According to SevenNet-l3i5 (machine-learned potential), a neutral Te-on-Pd antisite in kotulskite (PdTe) (space group P63/mmc) (32-atom cell, Te-rich) has an E_form of 1.0 eV.
At the DD-RSH-CAM level, Sr-site Cd (CdSr) (8-fold site) in strontium hafnium oxide (SrHfO₃) (space group Cmcm, No. 63) (site fraction 1/8) shows a computed max. energy gap near EF of 6.363 eV and a computed energy gap between occupied and unoccupied states of 6.363 eV. In the lab, undoped SrHfO3 (cubic perovskite, Pm-3m) shows a band gap of 6.1 eV.
At the HSE06 level, Pt10NiPd (space group Cm) (remark: doubtful) shows a magnetization M of 0.3 Bohr magnetons per atom.
At the r2SCAN level, Al-site Ga (GaAl) in magnesium aluminum selenide (MgAl₂Se₄) (space group P4̄2m, No. 111) (site fraction 1/8) shows a substitution energy of 0.8 eV.
According to OFR2, Al-site Be (BeAl) in MoSi2-type Cr₂Al (site fraction 1/9) has a substitution energy of 0.9 eV.
At the r2SCAN level, Sc-site Mg (MgSc) in ScOF (space group Fddd, No. 70) (site fraction 1/8) shows a net spin magnetic moment per cell of 1 μB and a largest local magnetic moment (spin contribution) of 0.199 μB.
According to r2SCAN, a neutral C vacancy in Nb3AlC (space group Cmcm) (30-atom cell, from the pure elements) has an E_form of 2.6 eV.
According to r2SCAN, a neutral vacant S site (VS) in ordered YSe₀.₇₅S₀.₂₅ (space group Pm3̄m, No. 221) (32-atom host supercell) has an average displacement of first-nearest-neighbor atoms away from the defect site of 0.092 Å and a maximum change in position of a host atom of 0.092 Å.
According to r2SCAN+rVV10, neutral interstitial H (Hᵢ) in TlMnSbI₆ (space group P312, No. 149) (27-atom host supercell) has a net spin magnetic moment per cell of 14 μB and a largest local magnetic moment (spin contribution) of 4.610 μB.
At the r2SCAN level, the (010) facet of cesium platinum oxide (Cs₄PtO₄) (space group C2/m, No. 12) (9.9 Å slab) shows an E_vac − E_VBM of 3.4 eV.
At the PET-OMat-S (machine-learned potential) level, intermetallic TiNbWAl (space group F4̄3m, No. 216) shows a bulk elastic modulus of 169 GPa.
At the r2SCAN level, intermetallic Ir₅CoAl₄(110) surface (space group P4/mmm, No. 123) (6.3 Å slab) shows a DOS within ~0.2 eV of EF of 0.549 states/eV per atom, a spin polarisation near the Fermi level of -2.47 % and a largest local magnetic moment (spin contribution) of 2.260 μB.
At the HSE06 level, niobium indium sulfide (NbInS₂) (space group P6̄m2, No. 187) shows a DOS within ~0.2 eV of EF of 0.280 states/eV per atom and an average vF of 4.980 10⁵ m/s.
At the BEEF-vdW level, the (100) facet of cadmium vanadium oxide (CdVO₃) (space group Pnma, No. 62) (14.3 Å slab) shows a largest local magnetic moment (spin contribution) of 0.967 μB.
At the r2SCAN+rVV10 level, TiMo₃Se₃Te₅ (space group P1, No. 1) shows a DOS within ~0.4 eV of EF of 0.421 states/eV per atom.
According to HSE06, the (110) surface of Y5Ir4Ni (space group P4/mmm) (4.7 Å film) has a WF of 3.2 eV.